At the r2SCAN level, a (101̄4) slab of hexagonal AsLaNi [P6₃/mmc] (nonmagnetic calculation) shows a γ_surf of 1.0 J/m².

According to r2SCAN, a (101̄1) slab of D019 InSc₃ has a γ_surf of 1.4 J/m².

According to r2SCAN, a (001) slab of monoclinic O₄PRbZn [P2₁] has a γ_surf of 0.6 J/m².

According to r²SCAN+rVV10, a (010) slab of orthorhombic GeSc₄Te₃ [Cmmm] has a γ_surf of 0.7 J/m².

At the r²SCAN+rVV10 level, the (051) surface of In5SnSb3Te [C2221] shows a γ_surf of 0.6 J/m².

At the r2SCAN level, a (111) slab of orthorhombic Ir₂TiV [Cmcm] shows a γ_surf of 2.7 J/m².

According to r2SCAN, a (100) slab of tetragonal Ga₂MgSc₂ [P4/mbm] has a γ_surf of 1.4 J/m².

At the r²SCAN+rVV10 level, a (110) slab of tetragonal HgK₂SnTe₄ [I4̄2m] shows a γ_surf of 0.3 J/m².

At the r²SCAN+rVV10 level, a (101) slab of tetragonal Ba₈O₂₄Ti₇Zr [I4mm] shows a γ_surf of 1.5 J/m².

According to r2SCAN, a (101) slab of tetragonal B₂Ir₅Sc₂Ti [P4/mbm] has a γ_surf of 2.6 J/m².

At the RPBE level, the (010) surface of Fe5Ni3 [Cmmm] shows a γ_surf of 2.0 J/m².

At the r2SCAN level, the (011) surface of Cu16Al16TeSe16S15 [C2] shows a γ_surf of 0.5 J/m².